Simulation summary

According to at 1064 nm, r2SCAN carried to HSE06's gap by Miller's rule, wurtzite zinc sulfide in P6₃mc (wavelength: 1064) has a largest phase-matched effective d at 1064 nm of 0.00 pm/V, a phase-matched d²/n³ at 1064 nm of 0.00 pm²/V², a powder's d at 1064 nm of 4.82 pm/V and a largest d for like polarisations at 1064 nm of 10.12 pm/V.

At the at 1064 nm, r2SCAN carried to HSE06's gap by Miller's rule level, Lu2(CN2)3 in R32 (wavelength: 1064) shows a largest phase-matched effective d at 1064 nm of 2.92 pm/V, a phase-matched d²/n³ at 1064 nm of 1.80 pm²/V², a powder's d at 1064 nm of 2.06 pm/V and a largest d for like polarisations at 1064 nm of 2.99 pm/V.

According to at 1064 nm, r2SCAN carried to HSE06's gap by Miller's rule, ditellurium pentoxide in P2₁ (wavelength: 1064) has a largest phase-matched effective d at 1064 nm of 15.76 pm/V, a phase-matched d²/n³ at 1064 nm of 27.13 pm²/V², a powder's d at 1064 nm of 13.36 pm/V and a largest d for like polarisations at 1064 nm of 23.51 pm/V.